Computed values

With HISS, we obtain for a sheet of YI3 an electron affinity (EA) of 3.47 eV. With HSE06, we obtain for monoclinic Sc$_4$SbTeSeS in P2/m a calculated VBM–CBM gap of 0.00 eV. Calculations on the (100) tetragonal WRhNi$_6$ surface in I4/mmm (7.3 Å film) with PBEsol yield a mean nearest-neighbor separation of 2.401 Å, a film thickness t from the outermost nuclear positions of 5.722 Å and a shortest interatomic distance of 2.366 Å. Calculations on a neutral Sc-on-Tl antisite (site 2 of 2) in RbScTl2I6 in R3 (30-atom cell) with LAK yield a M$_{tot}$ per cell of 2 μ_B and a largest single-site spin moment (m$_{max}$) of 0.577 μ_B. Calculations on titanium-site vanadium in a sheet of TiS$_2$I$_2$ (1 in 8) with r2SCAN+D3(BJ) yield an electron affinity (EA) of 5.02 eV. Calculations on the (001) monoclinic MnPt$_6$Ni$_5$ surface in P2/m (12.9 Å film) with PBEsol yield a mean nearest-neighbor separation of 2.589 Å, a film thickness t from the outermost nuclear positions of 10.76 Å and a shortest interatomic distance of 2.568 Å. With r²SCAN, we obtain for zirconium-site lithium in B1 ZrN (6.25% Li) an electronic density of states near the Fermi level (within about 0.4 eV) of 0.309 states/eV per atom. With PET-OMat-S (machine-learned potential), we obtain for orthorhombic Sc$_3$RhCo$_2$Ge$_3$ in Amm2 a bulk modulus B$_0$ of 133 GPa. Calculations on the (001) lacunar spinel V$_4$GaSe$_8$ surface in F-43m (5.0 Å film) with r²SCAN (remark: doubtful) yield a largest single-site spin moment (m$_{max}$) of 1.772 μ_B. With rVV10, we obtain for sulfur-site antimony (site 2 of 2) in orthorhombic SeS in P2$_1$2$_1$2$_1$ (1 in 16) a ΔE$_{sub}$ of 0.42 eV. With vdW-DF-C09, we obtain for orthorhombic ScGeSe$_3$ in Cmc2$_1$ an E$_{form}$ of -1.00 eV per atom. With r²SCAN, we obtain for cesium-site strontium (5-fold site) in triclinic Cs$_3$MnO$_3$ in P1 (1 in 12) a M$_{tot}$ per cell of 1 μ_B and a largest single-site spin moment (m$_{max}$) of 3.231 μ_B. With HSE06, we obtain for a neutral sulfur vacancy (site 2 of 4) in orthorhombic Pb$_2$CdSnS$_4$ in Pmm2 (32-atom cell, from the pure elements) (remark: doubtful: it includes the strain energy of another functional's geometry) a formation energy of 2.33 eV. With r²SCAN, we obtain for niobium-site zirconium (7-fold site) in orthorhombic Nb$_2$B$_3$ in Cmcm (12.5% Zr) an electronic density of states near the Fermi level (within about 0.4 eV) of 0.271 states/eV per atom. With r²SCAN, we obtain for tetragonal VMn$_5$Ga$_4$ in P4/mmm (remark: doubtful) a magnetic moment per atom of 1.26 μ_B/atom. Calculations on Ga4As3Bi in P-43m with HSEsol yield a calculated VBM–CBM gap of 0.34 eV.